Simulation summary

According to HSE06 on r2SCAN geometries, an O atom (neighbours Zn at 2.00 Å (which has 4 O), Zn at 2.04 Å (5 O), In at 2.10 Å (4 O), In at 2.24 Å (6 O); H at 2.29 Å; 2.29 Å from the defect) at an O vacancy holding two H (charge +1; as two H on metals; the missing O was bonded to 2 In and 2 Zn; nearest metals Zn at 1.9 Å, In at 2.1 Å, In at 2.3 Å, Zn at 3.0 Å and Zn at 3.4 Å) in non-crystalline In-Zn oxide of metal composition In:Zn = 1:2 (remark: a learned potential made the glass; this form is never the stable one in HSE06) has a ¹⁷O isotropic hyperfine coupling constant of -36.5 MHz, a ¹⁷O hyperfine coupling A<sub>xx</sub> (smallest-magnitude principal value) of -16.1 MHz, a principal ¹⁷O HFCC (middle in magnitude) of -16.5 MHz and a principal ¹⁷O HFCC (largest in magnitude) of -76.8 MHz. According to HSE06 on r2SCAN geometries, an In atom (bonded to 5 O; 2.62 Å from the defect) at an O vacancy (charge +2; the missing O was bonded to 3 In and 1 Zn; nearest metals In at 2.2 Å, In at 2.3 Å, In at 2.6 Å, Zn at 2.7 Å and Ga at 3.1 Å) in amorphous InGaZnO4 (cooled at 3 K/ps) (remark: such values missed their lab check, which had only other elements; a learned potential made the glass) has a ¹¹⁵In nuclear quadrupole coupling constant (C_Q) of 165 MHz.